Simulation summary

crystal; space group; case; method; volume [Å³ per atom]
LiAg2; Fd-3m, no. 227; -; DFT (r2SCAN); 19
W5Ta; P4/mmm, no. 123; +1% (001) biaxial strain; DFT (r2SCAN); 16